According to scalar-relativistic r2SCAN, the Mo + Re system (two neutral atoms in free space) (lowest state found, impact parameter b = 0, vs. E_cm) (remark: not checked against measurements) has a distance of closest approach r_0 at E = 300 eV of 0.941 Å, a distance of closest approach r_0 at E = 1000 eV of 0.714 Å and a distance of closest approach r_0 at E = 3000 eV of 0.525 Å.

According to scalar-relativistic ωB97M-V, the Co + Hf system (two neutral atoms in free space) (lowest state found, impact parameter b = 0, vs. E_cm) (remark: not checked against measurements; lacks spin-orbit coupling, which matters here) has a distance of closest approach r_0 at E = 1 eV of 1.661 Å, a distance of closest approach r_0 at E = 3 eV of 1.577 Å, a distance of closest approach r_0 at E = 10 eV of 1.428 Å, a distance of closest approach r_0 at E = 30 eV of 1.255 Å and a distance of closest approach r_0 at E = 100 eV of 1.039 Å.

At the scalar-relativistic PBE0 level, the Sn + Tl system (two neutral atoms in free space) (lowest state found, impact parameter b = 0, vs. E_cm) (remark: not checked against measurements; lacks spin-orbit coupling, which matters here) shows a distance of closest approach r_0 at E = 1 eV of 2.166 Å, a distance of closest approach r_0 at E = 3 eV of 2.036 Å, a distance of closest approach r_0 at E = 10 eV of 1.810 Å, a distance of closest approach r_0 at E = 30 eV of 1.564 Å and a distance of closest approach r_0 at E = 100 eV of 1.285 Å.

At the scalar-relativistic LDA level, the Mo + Cs system (two neutral atoms in free space) (lowest state found, impact parameter b = 0, vs. E_cm) (remark: not checked against measurements) shows a distance of closest approach r_0 at E = 1 eV of 2.234 Å, a distance of closest approach r_0 at E = 3 eV of 2.036 Å, a distance of closest approach r_0 at E = 10 eV of 1.789 Å, a distance of closest approach r_0 at E = 30 eV of 1.540 Å, a distance of closest approach r_0 at E = 100 eV of 1.246 Å and a distance of closest approach r_0 at E = 300 eV of 0.975 Å.

According to scalar-relativistic r2SCAN, an isolated pair of neutral F and V atoms (lowest electronic state found, head-on collision, by centre-of-mass energy) (remark: not checked against measurements; r2SCAN's free V atom has a configuration that isn't the lowest in CCSD(T)) has a distance of closest approach r_0 at E = 1 eV of 1.299 Å, a distance of closest approach r_0 at E = 3 eV of 1.255 Å, a distance of closest approach r_0 at E = 10 eV of 1.148 Å, a distance of closest approach r_0 at E = 30 eV of 0.982 Å and a distance of closest approach r_0 at E = 100 eV of 0.753 Å.

At the scalar-relativistic MP2 level, an isolated pair of neutral As and Pt atoms (lowest electronic state found, head-on collision, by centre-of-mass energy) (remark: not checked against measurements) shows a distance of closest approach r_0 at E = 300 eV of 0.919 Å, a distance of closest approach r_0 at E = 1000 eV of 0.680 Å and a distance of closest approach r_0 at E = 3000 eV of 0.503 Å.

According to scalar-relativistic CCSD(T), an isolated pair of neutral Sc and Bi atoms (lowest electronic state found, head-on collision, by centre-of-mass energy) (remark: not checked against measurements) has a distance of closest approach r_0 at E = 300 eV of 0.905 Å, a distance of closest approach r_0 at E = 1000 eV of 0.653 Å and a distance of closest approach r_0 at E = 3000 eV of 0.4614 Å.

According to scalar-relativistic PBE0, the Zr + Ta system (two neutral atoms in free space) (lowest state found, impact parameter b = 0, vs. E_cm) (remark: not checked against measurements) has a distance of closest approach r_0 at E = 300 eV of 0.934 Å, a distance of closest approach r_0 at E = 1000 eV of 0.699 Å and a distance of closest approach r_0 at E = 3000 eV of 0.516 Å.

At the scalar-relativistic CCSD(T) level, an isolated pair of neutral V and Te atoms (lowest electronic state found, head-on collision, by centre-of-mass energy) (remark: not checked against measurements) shows a distance of closest approach r_0 at E = 1000 eV of 0.613 Å and a distance of closest approach r_0 at E = 3000 eV of 0.4309 Å.

According to scalar-relativistic LDA, a pair of neutral O atoms in vacuum (lowest state found, impact parameter b = 0, vs. E_cm) (remark: not checked against measurements) has a distance of closest approach r_0 at E = 3000 eV of 0.1374 Å.

At the scalar-relativistic r2SCAN level, the Zn + Hf system (two neutral atoms in free space) (lowest state found, impact parameter b = 0, vs. E_cm) (remark: not checked against measurements; lacks spin-orbit coupling, which matters here) shows a distance of closest approach r_0 at E = 1 eV of 2.127 Å, a distance of closest approach r_0 at E = 3 eV of 1.930 Å, a distance of closest approach r_0 at E = 10 eV of 1.640 Å, a distance of closest approach r_0 at E = 30 eV of 1.369 Å and a distance of closest approach r_0 at E = 100 eV of 1.095 Å.

At the scalar-relativistic CCSD(T) level, the Cu + Ta system (two neutral atoms in free space) (lowest state found, impact parameter b = 0, vs. E_cm) (remark: not checked against measurements; lacks spin-orbit coupling, which matters here) shows a distance of closest approach r_0 at E = 1 eV of 1.875 Å, a distance of closest approach r_0 at E = 3 eV of 1.752 Å and a distance of closest approach r_0 at E = 10 eV of 1.542 Å.

At the scalar-relativistic PBE0 level, the Mo + Ir system (two neutral atoms in free space) (lowest state found, impact parameter b = 0, vs. E_cm) (remark: not checked against measurements; lacks spin-orbit coupling, which matters here) shows a distance of closest approach r_0 at E = 1 eV of 1.716 Å, a distance of closest approach r_0 at E = 3 eV of 1.664 Å, a distance of closest approach r_0 at E = 10 eV of 1.548 Å, a distance of closest approach r_0 at E = 30 eV of 1.386 Å and a distance of closest approach r_0 at E = 100 eV of 1.167 Å.

At the scalar-relativistic PBE0 level, the K + Sn system (two neutral atoms in free space) (lowest state found, impact parameter b = 0, vs. E_cm) (remark: not checked against measurements) shows a distance of closest approach r_0 at E = 1 eV of 2.311 Å, a distance of closest approach r_0 at E = 3 eV of 2.106 Å, a distance of closest approach r_0 at E = 10 eV of 1.761 Å, a distance of closest approach r_0 at E = 30 eV of 1.451 Å, a distance of closest approach r_0 at E = 100 eV of 1.122 Å and a distance of closest approach r_0 at E = 300 eV of 0.841 Å.

At the scalar-relativistic Hartree-Fock level, an isolated pair of neutral Al and Zn atoms (lowest electronic state found, head-on collision, by centre-of-mass energy) (remark: not checked against measurements) shows a distance of closest approach r_0 at E = 1000 eV of 0.4571 Å and a distance of closest approach r_0 at E = 3000 eV of 0.3034 Å.

At the scalar-relativistic CCSD(T) level, an isolated pair of neutral Si and Pd atoms (lowest electronic state found, head-on collision, by centre-of-mass energy) (remark: not checked against measurements; less sure, as one determinant describes the pair poorly) shows a distance of closest approach r_0 at E = 300 eV of 0.771 Å.

At the scalar-relativistic LDA level, the Br + Te system (two neutral atoms in free space) (lowest state found, impact parameter b = 0, vs. E_cm) (remark: not checked against measurements) shows a distance of closest approach r_0 at E = 1 eV of 1.914 Å, a distance of closest approach r_0 at E = 3 eV of 1.845 Å, a distance of closest approach r_0 at E = 10 eV of 1.689 Å, a distance of closest approach r_0 at E = 30 eV of 1.475 Å, a distance of closest approach r_0 at E = 100 eV of 1.187 Å and a distance of closest approach r_0 at E = 300 eV of 0.926 Å.

According to scalar-relativistic LDA, the Be + Mo system (two neutral atoms in free space) (lowest state found, impact parameter b = 0, vs. E_cm) (remark: not checked against measurements) has a distance of closest approach r_0 at E = 1 eV of 1.654 Å, a distance of closest approach r_0 at E = 3 eV of 1.493 Å, a distance of closest approach r_0 at E = 10 eV of 1.232 Å, a distance of closest approach r_0 at E = 30 eV of 0.997 Å, a distance of closest approach r_0 at E = 100 eV of 0.757 Å and a distance of closest approach r_0 at E = 300 eV of 0.542 Å.

At the scalar-relativistic CCSD(T) level, the Cu + Pb system (two neutral atoms in free space) (lowest state found, impact parameter b = 0, vs. E_cm) (remark: not checked against measurements; lacks spin-orbit coupling, which matters here) shows a distance of closest approach r_0 at E = 1 eV of 1.918 Å, a distance of closest approach r_0 at E = 3 eV of 1.817 Å, a distance of closest approach r_0 at E = 10 eV of 1.631 Å, a distance of closest approach r_0 at E = 30 eV of 1.407 Å, a distance of closest approach r_0 at E = 100 eV of 1.149 Å and a distance of closest approach r_0 at E = 300 eV of 0.911 Å.

At the scalar-relativistic r2SCAN level, the S + Mn system (two neutral atoms in free space) (lowest state found, impact parameter b = 0, vs. E_cm) (remark: not checked against measurements) shows a distance of closest approach r_0 at E = 1 eV of 1.561 Å, a distance of closest approach r_0 at E = 3 eV of 1.500 Å, a distance of closest approach r_0 at E = 10 eV of 1.357 Å, a distance of closest approach r_0 at E = 30 eV of 1.153 Å, a distance of closest approach r_0 at E = 100 eV of 0.896 Å and a distance of closest approach r_0 at E = 300 eV of 0.690 Å.

According to scalar-relativistic r2SCAN, the Ru + Tl system (two neutral atoms in free space) (lowest state found, impact parameter b = 0, vs. E_cm) (remark: not checked against measurements; lacks spin-orbit coupling, which matters here) has a distance of closest approach r_0 at E = 1 eV of 2.057 Å, a distance of closest approach r_0 at E = 3 eV of 1.954 Å, a distance of closest approach r_0 at E = 10 eV of 1.767 Å, a distance of closest approach r_0 at E = 30 eV of 1.533 Å and a distance of closest approach r_0 at E = 100 eV of 1.248 Å.

According to scalar-relativistic ωB97M-V, the Be + Ba system (two neutral atoms in free space) (lowest state found, impact parameter b = 0, vs. E_cm) (remark: not checked against measurements) has a distance of closest approach r_0 at E = 1 eV of 2.476 Å, a distance of closest approach r_0 at E = 3 eV of 1.966 Å, a distance of closest approach r_0 at E = 10 eV of 1.511 Å, a distance of closest approach r_0 at E = 30 eV of 1.191 Å, a distance of closest approach r_0 at E = 100 eV of 0.859 Å and a distance of closest approach r_0 at E = 300 eV of 0.605 Å.

According to scalar-relativistic MP2, the Co + Te system (two neutral atoms in free space) (lowest state found, impact parameter b = 0, vs. E_cm) (remark: not checked against measurements; less sure, as one determinant describes the pair poorly) has a distance of closest approach r_0 at E = 1 eV of 1.850 Å.

According to scalar-relativistic r2SCAN, an isolated pair of neutral Tc and Hf atoms (lowest electronic state found, head-on collision, by centre-of-mass energy) (remark: not checked against measurements; r2SCAN's free Tc atom has a configuration that isn't the lowest in CCSD(T); lacks spin-orbit coupling, which matters here) has a distance of closest approach r_0 at E = 1 eV of 1.665 Å, a distance of closest approach r_0 at E = 3 eV of 1.614 Å, a distance of closest approach r_0 at E = 10 eV of 1.505 Å, a distance of closest approach r_0 at E = 30 eV of 1.351 Å and a distance of closest approach r_0 at E = 100 eV of 1.138 Å.